Simulation summary

| Compound | Space group | Case | Theory | Remark | Largest local spin magnetic moment μ$_{spin}$ [Bohr magnetons] |
|---|---|---|---|---|---|
| orthorhombic WZrMn$_{2}$O$_{8}$ | Cmmm, orthorhombic | - | HISS | not the ground state | 3.553 |
| Rb2RuI6 | Fm-3m | (111) surface, 6.4 Å film | HISS | - | 1.898 |
| orthorhombic Al$_{5}$Ga$_{2}$BAs$_{8}$ | Fmm2, orthorhombic | neutral vacant As site (site 2 of 4), 32-atom host supercell | DFT-r2SCAN | - | 0.140 |
| RbVBr3 | P63/mmc | (10-10) surface, 19.0 Å film | DFT-r2SCAN | - | 2.660 |
| cubic NiFeSr$_{2}$O$_{6}$ | Fm$\bar{3}$m, cubic | neutral vacant Fe site, 40-atom host supercell | HSEsol | - | 3.196 |
| rhombohedral perovskite NbKO$_{3}$ | - | Ni at the Nb position, 25% Ni doping | mBEEF | - | 0.113 |
| Sr2FeAuO6 | R-3 | - | DFT-HSE06 | not the ground state | 4.057 |
| Cd2Mn3O8 | C2/m | - | DFT-r2SCAN | not the ground state | 2.687 |